DFT results

compound; space group; case; method; modulus of rigidity [GPa]; E-modulus [GPa]
antiperovskite Ca3BiN; Pm-3m; -; DFT (r2SCAN); 51.8; 120
NaYHg4O4; C2/c; -; DFT (r2SCAN); 21; 55
Mn2RhAu2; I4/mmm; -; DFT (r2SCAN); 48; 131
Ca1 P2 Si1; Fdd2; -; r²SCAN+rVV10; 32; 83
Cs2NiO2; I4/mmm; -; DFT (r2SCAN); 10; 27
Au2 Hg3 S4; I222; -; r²SCAN+rVV10; 8; 24
Mo3 N2; I4/mmm; -; DFT (PBE); 138; 362
Re1 Ta1; Pm-3m; -; DFT (r2SCAN); 160; 407
C1 Cu1 Ti3; Pm-3m; -; DFT (r2SCAN); 121; 292
TlIrCl6; F-43m; -; DFT (r2SCAN); 4; 12
Cd1 Eu1 Ge1 Li1; F-43m; -; DFT (r2SCAN); 5; 15
Au2 Ni3 Ti1; R3m; -; DFT (r2SCAN); 63; 170
Ba1 O6 Sr1 Ti2; R3m; -; DFT (r2SCAN); 62; 162
Al3 Be1 La1; I4mm; -; DFT (r2SCAN); 65; 154
half-Heusler YPdBi; F-43m; -; r²SCAN+rVV10; 44; 113
Mg1 Ni4 P2 Zn1; Pm; -; DFT (r2SCAN); 60; 155
Hg2 Li6 S5; C2/m; -; DFT (r2SCAN); 8.1; 21
In3 Sc3 Sn4; Cmmm; -; DFT (r2SCAN); 17; 46
Mn1 Si4 V1; Cmmm; -; DFT (r2SCAN); 174; 405
MoCr3Si8; P4/mmm; -; DFT (r2SCAN); 188.2; 436
Fe2 Ga1 Ta1; Fm-3m; ISPIN = 1; DFT (r2SCAN); 149; 370
As2 Eu1 Sr1; P-62m; -; r²SCAN+rVV10; 26; 66
Al1 Co1 O3; R-3; -; DFT (r2SCAN); 158; 396
GdIrSn; P-62m; -; DFT (PBE); 34; 92
Hg1 Pr1 Te3 Tl1; Pnma; -; r²SCAN+rVV10; 13; 34
Na1 O6 Rb1 V2; P-1; -; DFT (r2SCAN); 10; 27
Ni1 Si1 W1; Cmcm; -; DFT (r2SCAN); 156.4; 398
Hf1 Mo1 Si1; P-62m; -; DFT (r2SCAN); 102; 260
Si1 Y1 Zn1; I-4m2; ISPIN = 1; DFT (r2SCAN); 66; 160
Cs1 F6 In1 Ni1; Imma; -; r²SCAN+U; 27; 69
LaOs2Si2; I4/mmm; -; DFT (r2SCAN); 88; 218
Ga2 Yb1; P63/mmc; -; DFT (r2SCAN); 50.6; 120